Computed values

(010)-oriented R-Nb2O5 surface, 7.6-Å-thick slab
functional: r2SCAN+D3(BJ)
theoretical band-gap energy: 3.08 eV
observed: Nb2O5 (phase not stated): band gap = 3.4 eV (n-type)

ZrHfAs2S2 [C2]
functional: optB88-vdW
D(E) averaged from about 0.4 eV below to about 0.4 eV above EF: 0.181 states/eV per atom

Nb4Mo3TaHf4 [I4mm]
functional: TM
remark: doubtful: it includes the strain energy of another functional's geometry
ΔH_mix relative to HfTaNb (P4/nmm) and HfMoNb (P4/nmm): 9.741 meV atom⁻¹

CuPtF6 [R-3], (10-10) surface, 7.2 Å film
functional: PBEsol
work function φ: 8.12 eV

ZrBaN2, thin (100)-oriented layer, about 10 Å thick, with strontium in place of the outermost barium
functional: vdW-DF3-opt1
E_vac − E_VBM: 3.13 eV

Tl4SrBaO4 [P2/m]
functional: rev-vdW-DF2
CBM effective mass: 0.27 m0

Ni8Si [I4/mmm], neutral H interstitial, 27-atom cell
functional: r2SCAN+rVV10
D(E) averaged from about 0.4 eV below to about 0.4 eV above EF: 0.919 states/eV per atom
electron spin polarization in an energy window around EF: -54.85 %
total magnetic moment per cell: 10.97 Bohr magnetons
highest spin moment of any atom: 0.565 Bohr magnetons

WYN3 [Ama2]
functional: PBEsol
ΔHf: -1.07 eV atom⁻¹

TiRuRhZn [P4mm], (110) surface, 8.6 Å film
functional: PBEsol
D(E) averaged from about 0.2 eV below to about 0.2 eV above EF: 0.647 states/eV per atom

In9Co2Ca [P6/mmm], Rh_Co defect, 1 in every 6 substituted
functional: PET-OMat-S (machine-learned potential)
substitutional energy: -1.12 eV

Zn4HgS2Te3 [R3m], V_S^{×} defect (site 1 of 2), supercell size: 40 atoms, reference: pure elements
functional: PBEsol
E_f: 3.49 eV

(110)-oriented Cu2Pt3W surface [P4/mmm], 3.9-Å-thick slab
functional: LDA
E_surf: 2.88 J/m2